additional B atom in a-Ta4N5, in one cell, at the most stable site, with nearby atoms N 1.44, N 1.44, N 1.47, Ta 2.55, Ta 2.56, Ta 2.77, Ta 2.85, Ta 3.01 Å away, without zero-point energy by DFT (r2SCAN) (remark: not checked against measurements; a most stable site has a host atom moved to another place, and a lower one may have been missed; a learned potential made the glass) -> ΔE_sol per atom at the most stable site, referenced to α-B (rhombohedral) -0.50 eV
additional C atom in a-Ru80P20, in one cell, at the most stable site, with nearby atoms Ru 2.00, Ru 2.01, Ru 2.02, Ru 2.08, Ru 2.10, Ru 2.24 Å away, without zero-point energy by PBEsol on rescaled r²SCAN geometries (remark: not checked against measurements; a learned potential made the glass) -> Es at the most stable site per atom (diamond reference) 0.42 eV
additional O atom in a-Ti42Si8N50, in one cell, at the most stable site, with nearby atoms Si 1.67, Ti 2.08, Ti 2.23 Å away, without zero-point energy by PBEsol on rescaled r²SCAN geometries (remark: not checked against measurements; the glass itself settled at a site, which makes this unsure; a most stable site has a host atom moved to another place, and a lower one may have been missed; a learned potential made the glass) -> solution energy Es per dissolved atom at the energetically preferred site, from O2 gas (spin S = 1) -4.84 eV
additional He atom in a-WSi2, mean over cells, without zero-point energy by RPBE on rescaled r²SCAN geometries (remark: not checked against measurements; a most stable site has a host atom moved to another place, and a lower one may have been missed; a learned potential made the glass) -> solution energy at the most stable site per atom, from He gas 1.31 eV
an extra F atom in amorphous Ta75Si25, in one cell, at the most stable site, with nearby atoms Ta 2.18, Ta 2.18, Ta 2.23, Ta 2.25 Å away, without zero-point energy by PBEsol on rescaled r²SCAN geometries (remark: not checked against measurements; a learned potential made the glass) -> E_sol (most stable site, per atom, vs. F2 gas) -2.12 eV
an extra N atom in amorphous TaC, in one cell, at the most stable site, with nearby atoms Ta 2.08, Ta 2.15, Ta 2.16, Ta 2.26, Ta 2.39 Å away, without zero-point energy by PBEsol on rescaled r²SCAN geometries (remark: not checked against measurements; a cell of the glass isn't fully settled; a learned potential made the glass) -> E_sol (most stable site, per atom, vs. N2 gas) -1.66 eV
an extra C atom in amorphous TiN, in one cell, at the most stable site, with nearby atoms Ti 2.00, Ti 2.11, Ti 2.12, Ti 2.16, Ti 2.51 Å away, without zero-point energy by DFT (r2SCAN) (remark: not checked against measurements; a site's energy may be too low, if the glass itself settled; a most stable site has a host atom moved to another place, and a lower one may have been missed; a learned potential made the glass) -> Es at the most stable site per atom (diamond reference) -0.65 eV
additional O atom in a-Ni55W45, in one cell, at the most stable site, with nearby atoms W 2.07, W 2.07, Ni 2.09, W 2.09, W 2.23 Å away, without zero-point energy by RPBE on rescaled r²SCAN geometries (remark: not checked against measurements; the glass itself settled at a site, which makes this unsure; a most stable site has a host atom moved to another place, and a lower one may have been missed; a learned potential made the glass) -> solution energy Es per dissolved atom at the energetically preferred site, from O2 gas (spin S = 1) -1.61 eV
additional F atom in a-Hf41Si11N48, in one cell, at the most stable site, with nearby atoms Hf 2.07, Hf 2.18, N 2.77 Å away, without zero-point energy by RPBE on rescaled r²SCAN geometries (remark: not checked against measurements; a most stable site has a host atom moved to another place, and a lower one may have been missed; a learned potential made the glass) -> E_sol (most stable site, per atom, vs. F2 gas) -4.49 eV
additional H atom in a-Ta4N, in one cell, at the most stable site, with nearby atoms Ta 1.95, Ta 1.98, Ta 2.06, Ta 2.09 Å away, without zero-point energy by DFT (r2SCAN) (remark: not checked against measurements; a learned potential made the glass) -> E_sol (most stable site, per atom, vs. H2 gas) -0.48 eV
additional O atom in a-TiB2, in one cell, at the most stable site, with nearby atoms B 1.47, Ti 1.96, Ti 1.97, Ti 2.04 Å away, without zero-point energy by RPBE on rescaled r²SCAN geometries (remark: not checked against measurements; a learned potential made the glass) -> solution energy Es per dissolved atom at the energetically preferred site, from O2 gas (spin S = 1) -2.95 eV
additional Ar atom in a-TiSi, in one cell, at the most stable site, with nearby atoms Ti 2.50, Ti 2.67, Si 3.13 Å away, without zero-point energy by RPBE on rescaled r²SCAN geometries (remark: not checked against measurements; a site's energy may be too low, if the glass itself settled; a most stable site has a host atom moved to another place, and a lower one may have been missed; a learned potential made the glass) -> solution energy at the most stable site per atom, from Ar gas 4.43 eV
additional O atom in a-NbN, in one cell, at the most stable site, with nearby atoms Nb 2.16, Nb 2.20, Nb 2.25, Nb 2.33 Å away, without zero-point energy by DFT (r2SCAN) (remark: not checked against measurements; a learned potential made the glass) -> solution energy Es per dissolved atom at the energetically preferred site, from O2 gas (spin S = 1) -4.23 eV
an extra O atom in amorphous W39Si23N38, in one cell, at the most stable site, with nearby atoms Si 1.61, Si 1.62, N 2.50 Å away, without zero-point energy by DFT (r2SCAN) (remark: not checked against measurements; a site's energy may be too low, if the glass itself settled; a cell of the glass isn't fully settled; a most stable site has a host atom moved to another place, and a lower one may have been missed; a learned potential made the glass) -> solution energy Es per dissolved atom at the energetically preferred site, from O2 gas (spin S = 1) -3.67 eV
an extra F atom in amorphous W64B20N16, in one cell, at the most stable site, with nearby atoms W 2.08, W 2.18, W 2.30 Å away, without zero-point energy by RPBE on rescaled r²SCAN geometries (remark: not checked against measurements; a most stable site has a host atom moved to another place, and a lower one may have been missed; a learned potential made the glass) -> E_sol (most stable site, per atom, vs. F2 gas) -1.38 eV
additional B atom in a-WN, in one cell, at the most stable site, with nearby atoms N 1.45, N 1.47, N 1.48, W 2.50, W 2.69, W 2.82, W 2.92 Å away, without zero-point energy by PBEsol on rescaled r²SCAN geometries (remark: not checked against measurements; a most stable site has a host atom moved to another place, and a lower one may have been missed; a learned potential made the glass) -> ΔE_sol per atom at the most stable site, referenced to α-B (rhombohedral) -1.76 eV
additional C atom in a-MoN, mean over cells, without zero-point energy by RPBE on rescaled r²SCAN geometries (remark: not checked against measurements; a most stable site has a host atom moved to another place, and a lower one may have been missed; a learned potential made the glass) -> Es at the most stable site per atom (diamond reference) 0.21 eV
additional N atom in a-Ta75Si25, in one cell, at the most stable site, with nearby atoms Ta 2.09, Ta 2.11, Ta 2.17, Ta 2.18, Ta 2.26, Ta 2.26 Å away, without zero-point energy by DFT (r2SCAN) (remark: not checked against measurements; a learned potential made the glass) -> E_sol (most stable site, per atom, vs. N2 gas) -2.85 eV
an extra S atom in amorphous WN, in one cell, at the most stable site, with nearby atoms W 2.50, W 2.52, W 2.53, W 2.59, N 2.63, W 2.65, N 2.70, W 2.77, N 2.80 Å away, without zero-point energy by DFT (r2SCAN) (remark: not checked against measurements; a learned potential made the glass) -> solution energy Es per dissolved atom at the energetically preferred site, from S2 gas (spin S = 1) -1.05 eV
an extra O atom in amorphous WN, in one cell, at the most stable site, with nearby atoms W 2.05, W 2.05, W 2.15, W 2.21 Å away, without zero-point energy by DFT (r2SCAN) (remark: not checked against measurements; a learned potential made the glass) -> solution energy Es per dissolved atom at the energetically preferred site, from O2 gas (spin S = 1) -2.67 eV
an extra N atom in amorphous MoN, in one cell, at the most stable site, with nearby atoms Mo 2.08, Mo 2.10, Mo 2.10, Mo 2.19, Mo 2.26, Mo 2.34 Å away, without zero-point energy by DFT (r2SCAN) (remark: not checked against measurements; a learned potential made the glass) -> E_sol (most stable site, per atom, vs. N2 gas) -0.70 eV
additional He atom in a-Ta4N5, in one cell, at the most stable site, with nearby atoms N 2.39, N 2.48, N 2.50, N 2.51, N 2.52, Ta 2.57, Ta 2.93, Ta 2.96, Ta 3.08, Ta 3.24 Å away, without zero-point energy by PBEsol on rescaled r²SCAN geometries (remark: not checked against measurements; a learned potential made the glass) -> solution energy at the most stable site per atom, from He gas 0.63 eV
additional C atom in a-Ta50N32O18, in one cell, at the most stable site, with nearby atoms Ta 2.09, Ta 2.10, Ta 2.20, Ta 2.21, Ta 2.22, Ta 2.27 Å away, without zero-point energy by RPBE on rescaled r²SCAN geometries (remark: not checked against measurements; a most stable site has a host atom moved to another place, and a lower one may have been missed; a learned potential made the glass) -> Es at the most stable site per atom (diamond reference) -1.12 eV